When Sr2CuAg (P4/mmm, No. 123) is calculated with HISS, the V/N is 30.2 Å3/atom.
When TiTaNbIr (F-43m, No. 216) (under biaxial strain of -1.5% in the (001) plane) is calculated with DFT-LDA, the computed bandgap is 0.00 eV.
In experiments on BaSnO3 (perovskite, Pm-3m), the band gap is 3.1 eV. When barium metastannate (Cmcm, No. 63) is calculated with GW (G0W0@PBEsol), the computed bandgap is 3.46 eV.
When LiGaSTe (I212121, No. 24) is calculated with PET-OMAD-S (machine-learned potential) (remark: without LO-TO splitting), the highest-frequency Γ mode without LO–TO splitting is 347 cm^-1.
We ran MACE-MPA-0 (machine-learned potential) on PtPdSi (F-43m, No. 216) and found that its V/N is 15.6 Å3/atom.
When RbLi2F3 (I4/mmm, No. 139) is calculated with r²SCAN, the unit-cell edge length a is 3.857 Å, the unit-cell parameter c is 9.775 Å, the density ρ is 3.570 g/cm3 and the mean NN distance is 2.065 Å.
We ran r²SCAN on Ga5N4Sb (Imm2, No. 44) (cell parameters taken from Ga5N4As) and found that its mean NN distance is 1.991 Å and its ⟨d⟩ from the Sb site to its 4 NNs is 2.508 Å.
When Al3BN2As2 (P3m1, No. 156) (cell parameters taken from Al3BN2P2) is calculated with r2SCAN+SOC, the DOS within ~0.2 eV of EF is 0.083 states/eV per atom.
When Bi3AsS2Se4 (Cm, No. 8) is calculated with HSE06+D3(BJ), the V/N is 25.2 Å3/atom.
When Au2AgZn (P4/mmm, No. 123) (pressure: 9 GPa) is calculated with GGA-PBEsol, the DOS within ~0.2 eV of EF is 0.264 states/eV per atom and the average band velocity magnitude at EF is 10.63 10⁵ m/s.
When CsOsF6 (R-3m) is calculated with mBJ, the max. atomic spin moment ms is 2.596 μB.
When WTiSi3C5 (P3m1) is calculated with r²SCAN (remark: doubtful: the cell's symmetry or starting geometry may have kept it from a lower structure), the DOS within ~0.2 eV of EF is 0.310 states/eV per atom.
We ran rVV10 on SnPt2Se6 (C2/m, No. 12) and found that its unit-cell edge length a is 11.76 Å, its b-axis lattice constant is 3.834 Å, its unit-cell parameter c is 10.50 Å, its density ρ is 7.445 g/cm3, its mean NN distance is 2.584 Å and its conventional-cell β is 112.2 deg.
When SnZrCl6 (R-3, No. 148) is calculated with SOGGA, the E_f is -1.51 eV atom⁻¹.
When Mg2PbSeS2 (C2/m) is calculated with MACE-MPA-0+D3(BJ) (machine-learned potential), the vt (polycrystal) is 2.638 km/s and the Debye temperature from elastic constants is 316.9 K.
We ran PET-OMat-S (machine-learned potential) on PdNiIn3 (P3m1, No. 156) and found that its lowest zone-centre optic mode frequency (negative when imaginary) is 88.05 cm^-1.